Task: estimate the r2SCAN+rVV10 result for MnGaAlSe<sub>4</sub> (space group No. 82) (at 600 K).
Answer: κ<sub>lat</sub> 3.1 W m⁻¹ K⁻¹, lattice thermal conductivity κ<sub>pure</sub> of isotopically pure material 3.1 W m⁻¹ K⁻¹, polycrystalline lattice thermal conductivity (100 nm grain size) 2.1 W m⁻¹ K⁻¹, lattice component of thermal diffusivity 1.9 mm²/s, heat capacity at constant volume (C<sub>v</sub>) 1.65 MJ/(m³ K) and specific-heat-weighted anharmonic phonon linewidth in percent of frequency 2.3

Task: estimate the r2SCAN result for PrPt3B (space group P4mm).
Answer: a-axis resistivity at room temperature 8.3 μΩ cm and c-axis resistivity at room temperature 8.1 μΩ cm

Task: estimate the r2SCAN result for BaTiIrO6 (space group P312) (at 600 K).
Answer: κ<sub>lat</sub> 1.8 W m⁻¹ K⁻¹, lattice thermal conductivity κ<sub>pure</sub> of isotopically pure material 1.8 W m⁻¹ K⁻¹, polycrystalline lattice thermal conductivity (100 nm grain size) 1.6 W m⁻¹ K⁻¹, lattice component of thermal diffusivity 0.70 mm²/s, heat capacity at constant volume (C<sub>v</sub>) 2.57 MJ/(m³ K) and specific-heat-weighted anharmonic phonon linewidth in percent of frequency 7.2

Task: estimate the r2SCAN result for KAuO<sub>2</sub> (space group No. 47) (remark: without LO-TO splitting).
Answer: maximum zone-center phonon frequency (no LO-TO splitting) 582 cm⁻¹

Q: What does r2SCAN+rVV10 and r2SCAN give for BaAg<sub>2</sub>SiSe<sub>4</sub> (space group No. 23)?
A: The dimensionless Fröhlich coupling strength for electrons is 0.906, the electron polaron binding energy is 16 meV, the electron effective mass including polaronic renormalisation is 0.26 m₀, the hole polaron coupling constant (Froehlich alpha) is 1.15, the stabilisation energy of the hole polaron is 20 meV and the polaron mass for holes is 0.44 m₀.

Task: estimate the r2SCAN and r2SCAN+rVV10 result for MgGa<sub>2</sub>TeSe<sub>3</sub> (space group No. 1).
Answer: ε<sub>s</sub> 9

Q: What does r2SCAN+rVV10 give for Ba6SeS5 (space group C2/m) (at 600 K)?
A: The lattice thermal conductivity κ<sub>L</sub> of an individual 100 nm crystallite along the a axis is 1.7 W m⁻¹ K⁻¹, the intragranular κ<sub>lat</sub> along the b axis (grain size 100 nm) is 1.6 W m⁻¹ K⁻¹ and the c-axis lattice thermal conductivity of a single 100 nm grain is 1.7 W m⁻¹ K⁻¹.

Task: estimate the r2SCAN+SOC result for holes in HgZnTe<sub>2</sub> (space group No. 31) (remark: The undoped crystal's own electrons and holes change the coefficient by 10 μV/K or more up to 10¹⁸ per cm³ at 600 K and up to 10¹⁹ at 900 K, and the second set's often at heavier doping and lower temperature too. Those values, of which some even have their sign reversed, hang on the gap, and on giving electrons and holes the same relaxation time. r2SCAN usually makes a gap too narrow. HSE06 gives these bands a gap of 0.69 eV).
Answer: 300 K Seebeck coefficient when doped to 1e+18 carriers per cubic centimeter 390 μV K⁻¹, 300 K Seebeck coefficient when doped to 1e+19 carriers per cubic centimeter 217 μV K⁻¹, 300 K Seebeck coefficient when doped to 1e+20 carriers per cubic centimeter 96 μV K⁻¹ and 300 K Seebeck coefficient when doped to 1e+21 carriers per cubic centimeter 22 μV K⁻¹